Calculations on a Sn atom (bonded to 4 O, and to 2 O of the surface) of intact adsorbed Sn(OMe)4 on α-cristobalite SiO2(101) with 4.9 single silanols per nm² (coverage 0.61 per nm²) with HSE06 ΔSCF on r2SCAN+rVV10 geometries (remark: not checked against measurements) yield a core-level Sn 3d5/2 binding-energy shift (relative to Sn bonded to 4 O in gaseous Sn(OMe)4) of -0.21 eV.